{"compound": "orthorhombic Sr₄Mg₂PdGe₃", "space_group": "Immm, No. 71", "method": "DFT-r2SCAN", "crystallographic density Dx [g/cm³]": 4.39, "ΔE vs. competing phases [meV/atom]": 170, "cohesive energy of the solid [eV/atom]": 3.14, "DOS at EF [per eV per atom]": 0.76}
{"compound": "NiO(OH)", "space_group": "P-3m1", "expt.": "NiO(OH) (β): density 4.62 g/cm³ (powder, X-ray diffraction)", "method": "r2SCAN+U", "crystallographic density Dx [g/cm³]": 4.48, "ΔE vs. competing phases [meV/atom]": 26, "DOS at EF [per eV per atom]": 0.29}
{"compound": "C-type Er₂Si₂O₇", "expt.": "density 5.81 g/cm³ (type C (monoclinic), powder, X-ray density)", "method": "DFT-PBE", "crystallographic density Dx [g/cm³]": 5.81, "ΔE vs. competing phases [meV/atom]": -19}
{"compound": "trigonal Li₃Fe₅VF₁₈", "space_group": "P321, No. 150", "method": "r2SCAN+U", "crystallographic density Dx [g/cm³]": 3.73}
{"compound": "BaMg4CdP4", "space_group": "P-3m1", "method": "DFT-r2SCAN", "crystallographic density Dx [g/cm³]": 3.46, "cohesive energy of the solid [eV/atom]": 3.17}
{"compound": "antiperovskite Sr₃SbN", "method": "DFT-r2SCAN", "crystallographic density Dx [g/cm³]": 4.75, "cohesive energy of the solid [eV/atom]": 3.68}
{"compound": "orthorhombic VSbO₃", "space_group": "Pnma, No. 62", "method": "r2SCAN+U", "crystallographic density Dx [g/cm³]": 6.21, "ΔE vs. competing phases [meV/atom]": 173}
{"compound": "Hf2Zr3Cu3", "space_group": "P63/mcm", "method": "DFT-r2SCAN", "crystallographic density Dx [g/cm³]": 9.15, "ΔE vs. competing phases [meV/atom]": 121, "cohesive energy of the solid [eV/atom]": 5.21, "DOS at EF [per eV per atom]": 1.09}
{"compound": "orthorhombic SrNiIn₂", "space_group": "Cmcm, No. 63", "method": "DFT-r2SCAN", "crystallographic density Dx [g/cm³]": 6.64, "cohesive energy of the solid [eV/atom]": 3.23, "DOS at EF [per eV per atom]": 0.468}
{"compound": "Na6LiSe3Cl", "space_group": "P63mc", "method": "r2SCAN+rVV10", "crystallographic density Dx [g/cm³]": 2.69, "cohesive energy of the solid [eV/atom]": 3.00}
{"compound": "RbLiCr2O4", "space_group": "R-3m", "method": "r2SCAN+U", "crystallographic density Dx [g/cm³]": 4.99, "ΔE vs. competing phases [meV/atom]": 39}
{"compound": "hexagonal Ti₃Cr₃SiP₂", "space_group": "P6̄2m, No. 189", "method": "DFT-r2SCAN", "crystallographic density Dx [g/cm³]": 5.25, "ΔE vs. competing phases [meV/atom]": -1, "cohesive energy of the solid [eV/atom]": 4.81, "DOS at EF [per eV per atom]": 0.45}